1. Ca2MgTeO6 [#2]: HSE06 E_f -2.3 eV atom⁻¹
2. CoReO4 [#12]: HSE06 E_f -1.5 eV atom⁻¹
3. Bi2Ti5Sn17O48 [P1]: r²SCANh E_f -2.1 eV atom⁻¹
4. RbHf7N8 [R-3m]: r2SCAN E_f -1.8 eV atom⁻¹
5. LaZn3AlTi3O12 [R-3]: r2SCAN E_f -2.6 eV atom⁻¹
6. InBrCl2 [P42/mnm]: r²SCAN+rVV10 E_f -1.3 eV atom⁻¹
7. Th4N5H [#10]: r2SCAN E_f -1.7 eV atom⁻¹
8. CsTh2TeSe2 [#164]: r2SCAN E_f -1.6 eV atom⁻¹